DFT results

Compound, Case, Theory, Remark, "Surface excess energy per unit area relative to the parent crystal and gaseous HCl at 0 K, averaged over both sides [J/m^2]", Formation energy relative to monoclinic P21/c bulk and gas-phase HCl at 0 K [meV per cation], ΔE per adsorbed HCl with respect to the clean film (negative when adsorption is favored) [eV]
"t-HfO2 (001) slab in vacuum (P42/nmc, 6 cation layers)", "orientation given for a 3.6 × 3.6 × 5.2 Å bulk cell, each surface carrying 1 adsorbed HCl per 25 Å²", LDA on r²SCAN+rVV10 geometries, "not checked against measurements; the film left that phase as it relaxed, and what it became depends on the search", 0.156, 155.9, -2.526